Simulation summary

Q: What does HSE06 give for orthorhombic ordered Rb0.25K0.75I in Cmmm, No. 65?
A: The calculated minimum direct energy gap is 4.837 eV, the GH is 5.71 GPa, the aggregate Young's modulus Y (VRH) is 14.56 GPa, the ν (Hill average) is 0.276, the longitudinal sound speed in the polycrystalline material is 2.428 km s⁻¹ and the transverse elastic wave velocity in the polycrystal is 1.351 km s⁻¹.

Task: estimate the PBEsol+DMFT result for tetragonal Y2Co3RuGe4 in P-4m2, No. 115.
Answer: calculated energy band gap 0.00 eV